Formula & Space group & Functional & Remark & Energy of mixing ΔE_mix (reference states: MnTiP2 and MnNbP2, both in space group P-3m1) [meV/atom] \\
\hline
Mn3Ti2NbP6 & P-31m & BLYP & doubtful: it includes the strain energy of another functional's geometry & 1.281 \\